First-principles data

An O atom (bonded to 2 In and 1 Zn; to 3 In and 1 Zn without the defect; 2.68 Å from the defect) at an O vacancy (charge 0; the missing O was bonded to 4 In; nearest metals In at 2.0 Å, In at 2.1 Å, In at 2.5 Å, In at 2.5 Å and Ga at 3.5 Å) in low-density amorphous InGaZnO4 (5.53 g/cm³) was studied in r2SCAN meta-GGA (remark: not checked against measurements; a learned potential made the glass; with the core hole its sign may differ), where its initial-state O 1s core-level binding energy shift relative to the O average in the defect-free film equals -0.07 eV and its initial-state chemical shift of the O 1s XPS binding energy from the same atom's defect-free value equals 0.29 eV.